Calculated properties

We ran RPBE//rev-vdW-DF2 on O₂ on the Ru(0001) surface at a cod precoverage of 1.3 molecules nm⁻² (1.59 nm² cell, cod: 1,5-cyclooctadiene) (remark: the same calculation in rev-vdW-DF2 missed its lab check on clean surfaces; an adsorbed state may be short-lived; it may split as it lands) and found that its adsorption energy E_ads (negative = bound) is -1.45 eV.